Calculated properties

With r²SCAN, we obtain for AlGdO3 (space group P63/mmc, hexagonal) a density of 6.33 g/cm^3, a formation energy with respect to competing phases of 159 meV per atom and an E_coh of 6.64 eV atom⁻¹. In experiments on AlGdO3 (perovskite, Pnma), the density is 7.44 g/cm³. Calculations on the point defect Te(I) in ZnI2 (space group P1, triclinic) with the study of a defect (r2SCAN+rVV10, against HSE06's band edges, with one trapped carrier's self-interaction removed) yield a ΔH_f of the defect at E_F = E_VBM + E_g/2 in its most favorable growth limit of 0.21 eV. Calculations on Zr5Al13Ge2 (space group Immm) with r²SCAN yield an atomic volume of 17.4 A^3/atom. Calculations on SnNaP (space group R3m, rhombohedral) with the RPA on parting layers (on PBEsol's orbitals, with r2SCAN+rVV10's spacing and relaxation) yield an exfoliation energy in the random phase approximation of 74.1 meV/Å². With rev-vdW-DF2, we obtain for BiSb2I9Br6Cl18 (space group P-1, triclinic) a magnetization M of 0.00 μ_B/atom. Calculations on the (0001) facet of Sn4SbTe2 (space group R-3m, rhombohedral) with r²SCAN yield a γ_surf of 0.21 J/m². With r²SCAN, we obtain for MgMnAuTe6 (space group Pca21) (remark: with spin-orbit coupling) a formation energy with respect to competing phases of 63 meV per atom. With r²SCAN, we obtain for NbBiO5 (space group P21/c, monoclinic) a ΔE_f of -1.81 eV atom⁻¹.